Calculated properties

* Cd4S2SeTe in I-42m: SevenNet-l3i5 (machine-learned potential) GH 14.22 GPa, modulus of elasticity (Hill average) 38.76 GPa, elastic constant C11 58.68 GPa, elastic constant C12 41.00 GPa, elastic constant C13 41.56 GPa, elastic constant C33 58.52 GPa
* Sr2CN2F2 in P-3m1: SevenNet-l3i5 (machine-learned potential) GH 20.32 GPa, modulus of elasticity (Hill average) 54.66 GPa, elastic constant C11 87.52 GPa, elastic constant C12 35.32 GPa, elastic constant C13 43.81 GPa, elastic constant C33 113.8 GPa
* Zr2RuCo3 in R-3m: HSE06 GH 72.11 GPa, modulus of elasticity (Hill average) 194.1 GPa, elastic constant C11 317.9 GPa, elastic constant C12 165.3 GPa, elastic constant C13 150.8 GPa, elastic constant C33 316.8 GPa
* intermetallic Co4Ni6CuAg in I4/mmm: MACE-MPA-0 (machine-learned potential) GH 92.41 GPa, modulus of elasticity (Hill average) 238.4 GPa, frequency of the highest optical mode at Γ in the computed cell 257.7 cm-1, formation energy referenced to the P4/mmm phases of Co2Ni3Cu and Co2Ni3Ag 2.227 meV per atom, VRH Poisson's ratio 0.290, polycrystalline longitudinal elastic wave velocity vl 5.877 km s⁻¹
* Y3NbRu4 in P4/mmm: PET-OMat-S (machine-learned potential) GH 55.56 GPa, modulus of elasticity (Hill average) 146.0 GPa, elastic constant C11 256.3 GPa, elastic constant C12 76.10 GPa, elastic constant C13 72.49 GPa, elastic constant C33 222.7 GPa
* In2GaPSb2 in P3m1: PBEsol GH 25.78 GPa, modulus of elasticity (Hill average) 66.24 GPa, elastic constant C11 88.79 GPa, elastic constant C12 34.47 GPa, elastic constant C13 28.96 GPa, elastic constant C33 99.49 GPa
* cadmium tin zinc telluride CdSnZn2Te4 in C2/m: PET-OMat-S (machine-learned potential) GH 20.64 GPa, modulus of elasticity (Hill average) 53.98 GPa, VRH Poisson's ratio 0.307, polycrystalline longitudinal elastic wave velocity vl 3.336 km s⁻¹, isotropic aggregate VS 1.759 km s⁻¹, Debye temperature from elastic wave velocities 194.8 K
* intermetallic Rh3Al5 in P-6m2: PET-OMat-S (machine-learned potential) GH 25.90 GPa, modulus of elasticity (Hill average) 72.62 GPa, elastic constant C11 173.9 GPa, elastic constant C12 72.36 GPa, elastic constant C13 103.2 GPa, elastic constant C33 237.4 GPa
* strontium cadmium oxide SrCdO2 in P3121: MACE-MPA-0 (machine-learned potential) GH 16.32 GPa, modulus of elasticity (Hill average) 45.58 GPa, elastic constant C11 105.8 GPa, elastic constant C12 76.60 GPa, elastic constant C13 51.11 GPa, elastic constant C33 98.48 GPa
* strontium calcium oxide SrCaO2 in I41/amd: rigid-ion Morse (force field) GH 51.07 GPa, modulus of elasticity (Hill average) 129.5 GPa, elastic constant C11 204.2 GPa, elastic constant C12 34.53 GPa, elastic constant C13 36.81 GPa, elastic constant C33 214.2 GPa
* intermetallic Zr4Au in I4/mmm: EAM (force field) GH 25.41 GPa, modulus of elasticity (Hill average) 70.36 GPa, elastic constant C11 148.0 GPa, elastic constant C12 61.04 GPa, elastic constant C13 94.32 GPa, elastic constant C33 119.4 GPa
* magnesium manganese selenide MgMnSe2 in Cm: PET-OMat-S (machine-learned potential) (remark: not the ground state) GH 13.52 GPa, modulus of elasticity (Hill average) 36.92 GPa, VRH Poisson's ratio 0.366, polycrystalline longitudinal elastic wave velocity vl 4.128 km s⁻¹, isotropic aggregate VS 1.900 km s⁻¹, Debye temperature from elastic wave velocities 214.3 K
* stannite CdAg2GeSe4: PET-MAD-S 1.6 (machine-learned potential) GH 13.79 GPa, modulus of elasticity (Hill average) 37.82 GPa, elastic constant C11 59.59 GPa, elastic constant C12 43.69 GPa, elastic constant C13 43.26 GPa, elastic constant C33 61.89 GPa
* ScMoN3 in Pmc21: PET-OMat-S+D3(BJ) (machine-learned potential) GH 55.26 GPa, modulus of elasticity (Hill average) 149.2 GPa, VRH Poisson's ratio 0.351, polycrystalline longitudinal elastic wave velocity vl 6.815 km s⁻¹, isotropic aggregate VS 3.269 km s⁻¹, Debye temperature from elastic wave velocities 481.4 K
* intermetallic LiCa2Mg3Au6 in Cmmm: MACE-MPA-0 (machine-learned potential) GH 21.59 GPa, modulus of elasticity (Hill average) 57.72 GPa, frequency of the highest optical mode at Γ in the computed cell 257.2 cm-1, VRH Poisson's ratio 0.337, polycrystalline longitudinal elastic wave velocity vl 3.075 km s⁻¹, isotropic aggregate VS 1.526 km s⁻¹
* intermetallic W4Nb3 in R-3m: PET-OMAD-S (machine-learned potential) GH 78.85 GPa, modulus of elasticity (Hill average) 211.9 GPa, elastic constant C11 330.6 GPa, elastic constant C12 174.7 GPa, elastic constant C13 175.7 GPa, elastic constant C33 323.4 GPa